{"compound": "Cu₃NiSe₄", "space_group": "P4̄3m", "method": "PBEsol+DMFT", "maximum dynamically screened moment of a d shell in the paramagnetic state [μ_B]": 0.187, "largest instantaneous d-shell magnetic moment [μ_B]": 1.118, "quasiparticle mass enhancement 1/Z": 1.177}